Calculations on orthorhombic AgCd2AlTe4 in Pmm2 with PBE (remark: doubtful: the average over energy may be far from the value at the Fermi level itself, and can even change the other way) yield an average DOS within approximately ±0.4 eV of the Fermi level of 0.049 states/eV per atom. Calculations on tetragonal NaAgSc2Te4 in P4/mmm with PBE yield an average DOS within approximately ±0.4 eV of the Fermi level of 0.316 states/eV per atom. Calculations on tetragonal La4MnFe3Si4 in I-42m with PBE yield an average DOS within approximately ±0.4 eV of the Fermi level of 0.902 states/eV per atom, an electron spin polarization in an energy window around E_F of -23.55 % and a largest single-site spin moment (m_max) of 1.633 μ_B. Calculations on MoVS2Se2 in P-6m2 with r2SCAN yield an average DOS within approximately ±0.4 eV of the Fermi level of 0.283 states/eV per atom, an electron spin polarization in an energy window around E_F of -32.37 % and a largest single-site spin moment (m_max) of 0.888 μ_B.